DFT results

revPBE predicts that Ge substituting for B in In2BAs3 (P3m1) (under +3% of biaxial strain in the (0001) plane (on the ordered crystal's own axes), 1 in 4) (remark: doubtful: the cells may differ in a second way, such as a distortion that only some of them made, so their differences needn't come from the stated change) has a density of states within about 0.4 eV of the Fermi level of 0.131 states/eV per atom.
PBE gives a two-dimensional structure of monoclinic WNbS4 (Cm) (1L) a density of states within about 0.2 eV of the Fermi level of 0.457 states/eV per atom.
optB86b-vdW gives anti-CdI2-type Ta2C(10-10) surface (film thickness 10.7 Å) a density of states within about 0.2 eV of the Fermi level of 0.718 states/eV per atom.
LDA predicts that As substituting for P (next to 3 Ru and 6 Zr) in h-ZrRuP (P-62m) (11.1% As) has a density of states within about 0.4 eV of the Fermi level of 0.530 states/eV per atom.
LDA predicts that a sheet of MgCdCl4 (P2/c) (1 layer) (remark: doubtful: it includes the strain energy of another functional's geometry) has a formation energy of -1.63 eV/atom.
PBE predicts that the (100) surface of FeB-type HfSi (Pnma) (6.9 Å film) has a surface energy of 2.39 J/m2.
PBEsol predicts that tetragonal AlCrMo (I4mm) has a lattice constant a of 3.067 Å, a lattice constant c of 8.797 Å, a density of 7.021 g/cm³, a mean distance to the nearest neighbour of 2.545 Å and a shortest distance between two atoms of 2.491 Å.
PBEsol predicts that Ti substituting for Ta (site 1 of 3) in TaNbC2 (P3m1) (1 in 12) has a density of states within about 0.4 eV of the Fermi level of 0.326 states/eV per atom.
PBEsol gives monoclinic Ga3As2Sb(010) surface (Cc) (film thickness 7.1 Å) an electron affinity of 3.97 eV.
LDA gives rhombohedral CuCo (R-3m) a net magnetic moment of 0.70 μB/atom.
PBE+D3(BJ) predicts that Sn substituting for In in ZnInAlS4 (R3m) (1 in 4) (remark: doubtful: it includes the strain energy of another functional's geometry) has a substitution energy of 0.83 eV.
PBEsol gives orthorhombic SnHfS4(110) surface (Imma) (film thickness 5.1 Å) an electron affinity of 4.91 eV.
rev-vdW-DF2 predicts that a two-dimensional structure of monoclinic NbCrSe4 (P2/m) (1L) has a density of states within about 0.2 eV of the Fermi level of 0.435 states/eV per atom, a spin polarisation near the Fermi level of 9.49 % and a largest spin moment on one atom of 2.464 μB.
LDA gives an O-for-N substitution (site 3 of 4) in monoclinic AlGa4InN6 (Cm) (site fraction 1/18) a calculated widest gap near the Fermi level of 1.287 eV and a calculated gap between filled and empty levels of 0.000 eV.
PBEsol gives trigonal AgCoSb2(10-10) surface (P-3m1) (film thickness 13.9 Å) (remark: doubtful: it includes the strain energy of another functional's geometry) a surface energy of 0.96 J/m2.
PBE predicts that neutral interstitial P in orthorhombic ordered GaP0.25As0.75 (Amm2) (32-atom host supercell) (remark: doubtful) has a net spin moment of the cell of 0.330 μB and a largest spin moment on one atom of 0.046 μB.